{"formula": "Br₃ClF₂SnTl₂", "sg": "Cm, No. 8", "xc": "r²SCAN+rVV10", "hole conductivity effective mass (directional harmonic mean) [mₑ]": 0.836, "ΔE_mix vs. C2/m Tl₂SnF₂Cl₄ and C2/m Tl₂SnF₂Br₄ [meV per atom]": 0.086}
{"formula": "AsCsK₂O₄ (100)", "sg": "I4̄2m, No. 121", "case": "9.6 Å thin film", "xc": "r²SCAN+D3(BJ)", "ionisation energy [eV]": 5.56}
{"formula": "MgTi (101)", "sg": "P4/nmm, No. 129", "case": "8.2 Å thin film", "xc": "SCAN+rVV10", "density of states within about 0.2 eV of the Fermi energy [states/eV per atom]": 0.909}
{"formula": "LaPS₂Y₂", "sg": "P1, No. 1", "xc": "N12", "remark": "doubtful: it includes the strain energy of another functional's geometry", "ΔE_mix vs. C2/m Y₃PS₂ and C2/m La₃PS₂ [meV per atom]": 19.04}
{"formula": "TaWN", "sg": "P3m1", "case": "(11-20) surface, 7.6 Å film", "xc": "TM", "remark": "doubtful: it includes the strain energy of another functional's geometry", "surface formation energy [J/m^2]": 2.77}
{"formula": "ordered Na₀.₈Li₀.₂I (010)", "sg": "Immm, No. 71", "case": "12.7 Å thin film", "xc": "HSE06", "ionisation energy [eV]": 6.60}
{"formula": "PdPt₁₄Ru", "sg": "P4/mmm, No. 123", "case": "neutral Ru_Pt center (site 1 of 5), supercell of 32 atoms", "xc": "r2SCAN", "average outward displacement of the defect's nearest neighbors [Å]": -0.029, "largest atomic shift in the host crystal [Å]": 0.038}
{"formula": "Na2LiPSe4", "sg": "I-4", "case": "(100) surface, 14.2 Å film", "xc": "PBEsol", "ionisation energy [eV]": 5.44}
{"formula": "IrMgNbNi", "sg": "F4̄3m, No. 216", "case": "Co_Ir center, on 1 of 8 sublattice sites", "xc": "MS-B86bl", "remark": "doubtful: it includes the strain energy of another functional's geometry", "substitutional energy [eV]": 1.16}
{"formula": "Ag₂AlSc₂ (110)", "sg": "Cmmm, No. 65", "case": "4.2 Å thin film", "xc": "vdW-DF3-opt1", "remark": "doubtful: it includes the strain energy of another functional's geometry", "surface formation energy [J/m^2]": 1.41}
{"formula": "Sr2FeNbO6", "sg": "P21/c", "case": "neutral Sr vacancy, 40-atom cell", "xc": "r2SCAN", "remark": "not the ground state; doubtful", "theoretical widest band gap in the vicinity of the Fermi level [eV]": 0.368, "expt.": "undoped Sr2FeNbO6 (cubic double perovskite, Fm-3m): band gap = 2.06 eV"}
{"formula": "C₆CrNb₂Ta₃", "sg": "P3m1, No. 156", "xc": "HSEsol", "density of states within about 0.4 eV of the Fermi energy [states/eV per atom]": 0.244, "spin polarization near the Fermi level [%]": -10.02, "max. atomic spin moment ms [μ_B]": 2.429}